Calculations on CaCdPb (space group P6̄2m) (-1% [11̄00] uniaxial strain) with PBEsol yield a theoretical bandgap of 0.00 eV.